Simulation summary

[r2SCAN with independent particles and HSE06's gap] Al8GeO14 [Pmc21]: Abbe number = 61.4, polarization anisotropy of the absorption onset = 0.65 eV, IPA optical dielectric constant = 2.62, photovoltaic efficiency limit for an absorber thickness of 500 nm = 0.0 %, α(589 nm) = 0.00 per μm
[an independent-particle absorption spectrum (r2SCAN, shifted to HSE06's gap)] magnesium molybdenum oxide Mg3MoO6 [R3]: Abbe number = 16.6, zero-frequency birefringence at the independent-particle level = 0.025, polarization anisotropy of the absorption onset = 0.03 eV, independent-particle refractive index in the long-wavelength limit = 2.11, IPA optical dielectric constant = 4.47, photovoltaic efficiency limit for an absorber thickness of 50 nm = 0.0 %
[r2SCAN with independent particles and HSE06's gap] Li5AsS4Br2 [Amm2]: Abbe number = 19.2, polarization anisotropy of the absorption onset = 0.13 eV, IPA optical dielectric constant = 4.12, photovoltaic efficiency limit for an absorber thickness of 500 nm = 1.3 %, α(589 nm) = 0.00 per μm
[r2SCAN with independent particles and HSE06's gap] bismuth tantalum oxide BiTa7O19 [P-6c2]: Abbe number = 24.5, polarization anisotropy of the absorption onset = 0.02 eV, IPA optical dielectric constant = 4.99, photovoltaic efficiency limit for an absorber thickness of 500 nm = 0.0 %, α(589 nm) = 0.00 per μm
[r2SCAN with independent particles and HSE06's gap] potassium hexafluorogallate [Fm-3m]: Abbe number = 106.0, polarization anisotropy of the absorption onset = 0.00 eV, IPA optical dielectric constant = 1.95, photovoltaic efficiency limit for an absorber thickness of 500 nm = 0.0 %, α(589 nm) = 0.00 per μm
[r2SCAN+U with independent particles and r2SCAN+U's gap] NiAs2O4 [P42/mbc]: Abbe number = 16.8, polarization anisotropy of the absorption onset = 0.10 eV, IPA optical dielectric constant = 4.31, α(589 nm) = 0.00 per μm, photovoltaic efficiency limit for an absorber thickness of 50 nm = 0.4 %
[r2SCAN with independent particles and HSE06's gap] calcium stannate [R-3]: Abbe number = 42.4, polarization anisotropy of the absorption onset = 0.05 eV, IPA optical dielectric constant = 3.40, photovoltaic efficiency limit for an absorber thickness of 500 nm = 0.0 %, α(589 nm) = 0.00 per μm
[r2SCAN with independent particles and HSE06's gap] Ga8GeO14 [Pmc21]: Abbe number = 37.1, polarization anisotropy of the absorption onset = 0.15 eV, IPA optical dielectric constant = 3.07, photovoltaic efficiency limit for an absorber thickness of 500 nm = 0.3 %, α(589 nm) = 0.00 per μm
[r2SCAN with independent particles and HSE06's gap] Bi6TiO8(PO4)2 [C2]: Abbe number = 27.2, polarization anisotropy of the absorption onset = 0.48 eV, IPA optical dielectric constant = 4.52, photovoltaic efficiency limit for an absorber thickness of 500 nm = 0.0 %, α(589 nm) = 0.00 per μm
[r2SCAN with independent particles and HSE06's gap] huntite-type yttrium gallium borate: Abbe number = 66.8, polarization anisotropy of the absorption onset = 0.56 eV, IPA optical dielectric constant = 3.13, photovoltaic efficiency limit for an absorber thickness of 500 nm = 0.0 %, α(589 nm) = 0.00 per μm
[r2SCAN+U with independent particles and r2SCAN+U's gap] NiAsO3 [P1]: Abbe number = 15.8, polarization anisotropy of the absorption onset = 0.10 eV, IPA optical dielectric constant = 4.15, α(589 nm) = 0.00 per μm, photovoltaic efficiency limit for an absorber thickness of 30 nm = 0.92 %
[r2SCAN with independent particles and HSE06's gap] orthorhombic magnesium silicon nitride: Abbe number = 45.3, polarization anisotropy of the absorption onset = 0.31 eV, IPA optical dielectric constant = 3.87, photovoltaic efficiency limit for an absorber thickness of 500 nm = 0.0 %, α(589 nm) = 0.00 per μm